formula & space group & system & functional & H adsorption energy (HSE06) [eV] \\
\hline
monoclinic InTiSeBr5 & No. 10 & (001) surface plane & the study of adsorption in HSE06 (starting from r2SCAN+rVV10's structures) & -0.02 \\